- (11-20)-oriented NiAs-type TiAs surface, film thickness 5.4 Å: PBE work function 4.2 eV
- (110)-oriented PtLaGe surface (I41md, #109), film thickness 4.6 Å: PBE work function 3.1 eV
- (100)-oriented orthorhombic CoP surface, film thickness 5.0 Å: r2SCAN work function 5.3 eV
- CuSe (Pmmn), sheet, 4 layers: PBE+D3(BJ) work function 4.9 eV